Relaxed structures from a DFT study of these cases:
- solid Os(C9H5F3N3)2(CO)2 (C9H5F3N3 has SMILES FC(F)(F)c1cc(-c2ccccn2)[n-]n1); molecular crystal, an ordered model of a disordered crystal
- gaseous Os(C9H5F3N3)2(CO)2 (C9H5F3N3 has SMILES FC(F)(F)c1cc(-c2ccccn2)[n-]n1); an ordered model of a disordered crystal

They can include metastable forms, forms that only their symmetry keeps from distorting, and reference structures, such as a clean host or a free molecule. Many lattices were held, and may come from another functional.

The crystal (Os(C9H5F3N3)2(CO)2), relaxed in rev-vdW-DF2 with the lattice free:
{"group": "P2/c", "cell": {"a": 13.247, "b": 13.441, "c": 12.67, "beta": 109.28}, "sites": [["C", "4g", 0.0334, 0.4707, 0.3639], ["C", "4g", 0.0602, 0.1555, 0.0952], ["C", "4g", 0.0827, 0.2237, 0.0135], ["C", "4g", 0.161, 0.312, 0.9175], ["C", "4g", 0.1628, 0.0699, 0.8251], ["C", "4g", 0.1841, 0.2508, 0.0115], ["C", "4g", 0.1878, 0.1262, 0.7452], ["C", "4g", 0.2136, 0.462, 0.7039], ["C", "4g", 0.2228, 0.3595, 0.8568], ["C", "4g", 0.2366, 0.0001, 0.8875], ["C", "4g", 0.2728, 0.2353, 0.5641], ["C", "4g", 0.286, 0.1117, 0.7286], ["C", "4g", 0.3195, 0.1644, 0.6466], ["C", "4g", 0.3222, 0.4502, 0.7223], ["C", "4g", 0.3324, 0.345, 0.8789], ["C", "4g", 0.3329, 0.0113, 0.3677], ["C", "4g", 0.3469, 0.315, 0.4179], ["C", "4g", 0.3513, 0.2495, 0.5136], ["C", "4g", 0.3824, 0.3908, 0.8112], ["C", "4g", 0.441, 0.0752, 0.1453], ["F", "4g", 0.046, 0.1362, 0.4289], ["F", "4g", 0.0974, 0.1919, 0.2023], ["F", "4g", 0.1102, 0.0648, 0.0988], ["F", "4g", 0.2516, 0.3644, 0.379], ["F", "4g", 0.3593, 0.2642, 0.3288], ["F", "4g", 0.4259, 0.3867, 0.4451], ["H", "4g", 0.0861, 0.0796, 0.8387], ["H", "4g", 0.1318, 0.1806, 0.6929], ["H", "4g", 0.1639, 0.4919, 0.1357], ["H", "4g", 0.1943, 0.2695, 0.5437], ["H", "4g", 0.22, 0.046, 0.4506], ["H", "4g", 0.2615, 0.2276, 0.0677], ["H", "4g", 0.3579, 0.4877, 0.6667], ["H", "4g", 0.3771, 0.2961, 0.9471], ["H", "4g", 0.392, 0.0656, 0.4144], ["H", "4g", 0.4678, 0.3789, 0.8281], ["N", "4g", 0.003, 0.2657, 0.9287], ["N", "4g", 0.052, 0.3199, 0.8717], ["N", "4g", 0.1641, 0.4178, 0.7691], ["N", "4g", 0.3579, 0.0428, 0.7899], ["N", "4g", 0.4184, 0.141, 0.6415], ["N", "4g", 0.4394, 0.1923, 0.5608], ["O", "4g", 0.0553, 0.4134, 0.437], ["O", "4g", 0.4095, 0.1414, 0.0838], ["Os", "2e", 0, 0.432, 0.75], ["Os", "2f", 0.5, 0.027, 0.75]]}

A free molecule (20 C, 6 F, 10 H, 6 N, 2 O and 1 Os atoms), relaxed in rev-vdW-DF2:
45
pbc="F F F"
H -4.08 1.212 -3.943
H 3.937 -1.56 3.96
H -3.315 -1.149 -4.409
H 1.864 -2.917 4.446
H -3.393 2.289 -1.79
H 4.075 -0.321 1.788
H -2.549 3.191 0.568
H 3.983 0.869 -0.593
H -1.91 -2.308 -2.718
H 0.042 -2.966 2.756
O -2.663 -3.055 1.637
O 0.115 -4.078 -1.581
F -1.71 4.191 2.944
F 0.319 3.398 3.252
F -1.369 2.516 4.332
F 3.92 2.202 -2.955
F 1.824 2.701 -3.408
F 2.755 0.953 -4.343
C -1.868 -2.478 1.009
C -0.127 -3.119 -0.964
N -0.646 0.867 2.013
N 1.044 0.224 -2.026
C -3.469 0.668 -3.221
C 3.121 -1.612 3.238
C -3.048 -0.638 -3.485
C 1.975 -2.365 3.513
C -3.093 1.268 -2.03
C 3.203 -0.926 2.037
C -1.988 2.304 0.841
C 2.99 0.525 -0.86
C -1.84 1.101 0.141
C 2.121 -0.307 -0.144
C -2.266 -1.293 -2.548
C 0.954 -2.398 2.577
C -2.301 0.566 -1.113
C 2.144 -0.991 1.121
C -1.224 2.094 1.995
C 2.263 0.819 -2.02
N -1.037 0.283 0.883
N 0.982 -0.455 -0.884
N -1.896 -0.719 -1.384
N 1.024 -1.735 1.404
C -0.996 3.037 3.123
C 2.681 1.661 -3.173
Os -0.549 -1.547 0.012

A free molecule (20 C, 6 F, 10 H, 6 N, 2 O and 1 Os atoms), relaxed in rev-vdW-DF2:
45
pbc="F F F"
H -4.056 1.218 -3.958
H 3.92 -1.599 3.96
H -3.335 -1.16 -4.408
H 1.858 -2.98 4.424
H -3.351 2.296 -1.811
H 4.052 -0.332 1.804
H -2.458 3.211 0.525
H 3.934 0.926 -0.541
H -1.949 -2.332 -2.711
H 0.039 -3.021 2.731
O -2.679 -3.082 1.621
O 0.118 -4.092 -1.594
F -1.475 4.258 2.835
F 0.421 3.245 3.309
F -1.433 2.597 4.277
F 3.831 2.343 -2.859
F 1.72 2.757 -3.332
F 2.743 1.075 -4.291
C -1.881 -2.505 0.997
C -0.132 -3.136 -0.976
N -0.628 0.847 2
N 1.018 0.245 -2.004
C -3.455 0.669 -3.232
C 3.105 -1.648 3.236
C -3.058 -0.647 -3.488
C 1.966 -2.414 3.499
C -3.069 1.27 -2.045
C 3.184 -0.946 2.044
C -1.927 2.31 0.811
C 2.952 0.563 -0.822
C -1.819 1.094 0.127
C 2.1 -0.306 -0.13
C -2.286 -1.309 -2.547
C 0.947 -2.444 2.561
C -2.288 0.559 -1.124
C 2.128 -1.008 1.126
C -1.166 2.092 1.966
C 2.223 0.869 -1.977
N -1.04 0.26 0.88
N 0.968 -0.463 -0.879
N -1.904 -0.733 -1.388
N 1.013 -1.764 1.397
C -0.912 3.035 3.088
C 2.621 1.752 -3.106
Os -0.56 -1.569 0.006
